Simulation summary

Crystal	Symmetry	System	Method	Remark	Result
K₃PtH₅ (potassium platinum hydride)	P4/mbm	Li replacing Pt (Li_Pt), substituted fraction x = 1/4	SCAN	-	net spin magnetic moment per cell 1 μ_B; largest single-site spin moment (m_max) 0.110 μ_B
Fe-Pt-Ni compound Fe₂PtNi	R3̄m	-	GGA-PBEsol	-	density of states within about 0.2 eV of the Fermi energy 0.892 states/eV per atom; average band velocity magnitude at EF 3.442 10⁵ m/s; spin polarization around the Fermi energy -58.87 %; G_Hill 96.12 GPa; E_Hill 251.7 GPa; elastic stiffness coefficient c11 381.3 GPa
Sr₉In₃O₂ (strontium indium oxide)	P3̄m1	-	HISS	-	density of states within about 0.4 eV of the Fermi energy 0.678 states/eV per atom
ordered Ga₀.₇₅Al₁.₂₅NP	Pm	-	r²SCAN+D3(BJ)	-	computed E_LUMO − E_HOMO 0.152 eV
Cu₂Sb₂Se₅	-	neutral vacant Se site (Va_Se) (next to 2 Cu) in a sheet, periodic cell with 36 atoms	r²SCAN	-	work function φ 5.5 eV
GeS₂	I4̄2d	Ir replacing Ge (Ir_Ge), substituted fraction x = 1/10	GGA-PBEsol	-	net spin magnetic moment per cell 1 μ_B; largest single-site spin moment (m_max) 0.332 μ_B
akimotoite (MgO₃Si)	-	Au replacing Si (Au_Si), 12.5% Au substitution	GGA-PBEsol	-	net spin magnetic moment per cell 1 μ_B; largest single-site spin moment (m_max) 0.354 μ_B
KNa₂ScBr₆ (potassium sodium scandium bromide)	R3	La replacing Sc (La_Sc), substituted fraction x = 1/4	r²SCAN	-	computed widest DOS gap near the Fermi level EF 3.796 eV; computed E_LUMO − E_HOMO 3.796 eV
ScRuIn	P-62m	(10-10) surface, 17.5 Å film	GGA-PBEsol	-	work function φ 4.3 eV
SSb₂Sc₃	P3̄m1	-	SCAN+rVV10	-	computed E_gap 0.0 eV
LaRh2	P63/mmc	-	r²SCAN+SOC	doubtful: it includes the strain energy of another functional's geometry	ΔEf -0.7 eV atom⁻¹
K₂NaMnCl₆ (potassium sodium manganese chloride)	I4/m	-	HLE17	-	largest single-site spin moment (m_max) 4.029 μ_B
ordered Ta₁.₅Nb₀.₅WRu	Pmm2	neutral antisite Nb on the W sublattice (Nb_W), periodic cell with 32 atoms	AM05	-	density of states within about 0.4 eV of the Fermi energy 0.584 states/eV per atom
hexagonal diamond Si	P63/mmc	Au substituting for Si, 1 in 48	r²SCAN	-	net spin magnetic moment per cell 1.001 μ_B; largest single-site spin moment (m_max) 0.082 μ_B
Ta-Pd-Pt compound Ta₆PdPt	Pm3̄	-	HSE	doubtful: the average over energy may be far from the value at the Fermi level itself, and can even change the other way	density of states within about 0.4 eV of the Fermi energy 0.717 states/eV per atom
RhP₃ (rhodium phosphide)	Im3̄	Sb replacing P (Sb_P), substituted fraction x = 1/24	TPSS	-	density of states within about 0.4 eV of the Fermi energy 0.131 states/eV per atom